Ba2TlKBr6 (space group #146), cell parameters taken from KTlPb2Br6 | hybrid DFT (HSE06) | calculated energy band gap 5.03 eV
Al2PAs (space group R-3m), +2.4% biaxial strain in the (0001) plane | hybrid DFT (HSE06) | calculated energy band gap 0.00 eV
Ni4Nb (space group #87) | rev-vdW-DF2 | mean atomic volume 11.9 Å³ per atom
PbSn8Si (space group #82), cell parameters taken from Sn8GeSi | WC | DOS within ~0.2 eV of E_F 0.046 states/eV per atom
gallium nitride (GaN), ε_biax = -2% in the (10-10) plane | TM | strain energy 12.84 meV/atom | average in-plane stress (tensile positive) -8.438 GPa
Mg2OS (space group #59), at 6 gigapascals | ωB97X | calculated direct band gap 9.415 eV
NiNbSi (space group #186) | hybrid DFT (HSE06) | calculated energy band gap 0.00 eV
NbNaS2 (space group #194), cell parameters taken from NaNbSe2 | DFT (LDA) | calculated energy band gap 0.30 eV
In4NAs2Sb (space group #160) | PET-OMAD-S (machine-learned potential) (remark: without LO-TO splitting) | highest Γ-point phonon frequency 495 cm⁻¹
CaLiBi (space group I4/mmm), on the lattice of CaMgBi | DFT (r2SCAN) | wavenumber of the lowest-lying optical phonon at the Brillouin zone centre (negative if imaginary) 48.55 cm⁻¹
Al4ZnAs4S (space group #160), ε_biax = +2.4% in the (0001) plane | r2SCAN+D3(BJ)-ATM | wavenumber of the lowest-lying optical phonon at the Brillouin zone centre (negative if imaginary) 53.97 cm⁻¹ | average high-frequency dielectric constant 7.753 | n_avg (long-wavelength limit, mean over directions) 2.784
CdThNAs (space group #166), uniaxial strain ∥ [11-20]: -1.5% | SevenNet-0+D3(BJ) (machine-learned potential) (remark: without LO-TO splitting) | highest Γ-point phonon frequency 542 cm⁻¹
Al6N5As (space group #157) | DFT-PBEsol | elastic stiffness coefficient c33 323.0 GPa | elastic stiffness coefficient c44 83.57 GPa | Poisson's ratio ν_H in the Hill approximation 0.264 | isotropic aggregate V_P 9.034 km/s | transverse sound velocity v_t of the polycrystalline aggregate 5.117 km/s | Debye characteristic temperature from elastic data 741.2 K
LuWO4 (space group Cmmm) | DFT-PBEsol | wavenumber of the lowest-lying optical phonon at the Brillouin zone centre (negative if imaginary) 53.17 cm⁻¹
Mg5SSe4 (space group Immm) | r2SCAN-L | directionally averaged hole effective mass (harmonic mean) 0.631 mₑ
VHfGe2 (space group #44) | DFT (LDA) | mean atomic volume 17.0 Å³ per atom
bismuth oxyselenide (Bi2O2Se) (space group #139), strained +1.2% in shear between [100] and [001] | DFT-PBEsol (remark: without LO-TO splitting) | highest Γ-point phonon frequency 433 cm⁻¹
Al2LaSi2 (space group #164) | sX-LDA | calculated energy band gap 0.00 eV
CuZnHgBS4 (space group I-4) | SevenNet-l3i5 (machine-learned potential) | elastic stiffness coefficient c44 37.51 GPa | highest Γ-point phonon frequency of the simulation cell 569.7 cm⁻¹ | Poisson's ratio ν_H in the Hill approximation 0.327 | isotropic aggregate V_P 4.560 km/s | transverse sound velocity v_t of the polycrystalline aggregate 2.310 km/s | Debye characteristic temperature from elastic data 291.8 K
SiGe4C (space group #156), at 3 gigapascals | GFN1-xTB (tight binding) | DOS within ~0.2 eV of E_F 0.114 states/eV per atom
HfNbC (space group #156), cell parameters taken from NbWC | optB88-vdW | DOS within ~0.2 eV of E_F 0.746 states/eV per atom | mean Fermi speed 3.464 10⁵ m/s
BiSb3P4S4 (space group #1) | r2SCAN+D3(BJ) | directionally averaged hole effective mass (harmonic mean) 0.397 mₑ | highest Γ-point phonon frequency of the simulation cell 471.0 cm⁻¹
CsLiCdF6 (space group P312) | DFT (r2SCAN) (remark: without LO-TO splitting) | highest Γ-point phonon frequency 449 cm⁻¹
ZnBa2SeO6 (space group #225), ε_biax = +2.4% in the (001) plane | DFT (LDA) (remark: without LO-TO splitting) | highest Γ-point phonon frequency 634 cm⁻¹
Sn5Zn (space group #65) | DFT-PBEsol | density ρ 7.403 g/cm3 | average nearest-neighbor distance 3.042 angstrom | unit cell dimension a 5.233 angstrom | cell length b 14.46 angstrom | c 3.905 angstrom | ⟨d_NN⟩ (Zn site, 12-fold coordination) 3.265 angstrom
Pb5S2Se2Te (space group R3m), +2% uniaxial strain along [0001] | DFT-PBEsol | wavenumber of the lowest-lying optical phonon at the Brillouin zone centre (negative if imaginary) 30.47 cm⁻¹
ordered Mg0.4Cd0.6S (space group #166), ε_biax = -1% in the (10-10) plane | DFT-PBEsol (remark: doubtful) | low-frequency dielectric constant 22.1
matlockite-type BaFCl | DFT (r2SCAN) | wavenumber of the lowest-lying optical phonon at the Brillouin zone centre (negative if imaginary) 81.85 cm⁻¹ | average high-frequency dielectric constant 2.815 | n_avg (long-wavelength limit, mean over directions) 1.678 | optical anisotropy Δn (n_e − n_o) -0.012; vs experiment: refractive index 1.64 (tetragonal, at 589 nm, single index listed)
ordered CdGeAs0.5P1.5 (space group #5) | evGW@r2SCAN | calculated energy band gap 1.42 eV
ordered Ca0.2Sr0.8 (space group #166), cell parameters taken from BaSr4 | hybrid DFT (HSE06) | DOS within ~0.2 eV of E_F 1.300 states/eV per atom
Ti2Ba3O7 (space group #42), -2.25% strain along the [010] axis, no transverse cell relaxation | rigid-ion Morse (force field) (remark: doubtful) | strain energy 4.756 meV/atom | axial stress under uniaxial loading (tensile positive) -4.948 GPa
wurtz-stannite Cu2MgSiSe4, strained +4.5% in shear between [010] and [100] | DFT (r2SCAN) | average nearest-neighbor distance 2.357 angstrom | distance from silicon to the closest atom in its first coordination shell 2.292 angstrom | largest Si–ligand distance in the first coordination shell 2.306 angstrom